DFT results

## α-cristobalite SiO2(101) with 4.9 single silanols per nm², band of the antisymmetric C-H stretch of CH2 bonded to C and Mo (one mode per cell) at the reacting site after the step O-MoCl4* + BEt3 → O-MoEtCl3* + BEt2Cl (earlier: MoCl5 binds at O-H and loses Cl as HCl), 1.6 nm² cell
rev-vdW-DF2 results
remark: not checked against measurements; the product may have lower forms
integrated IR absorption intensity per cell, polarised along the surface normal: 0.0 km/mol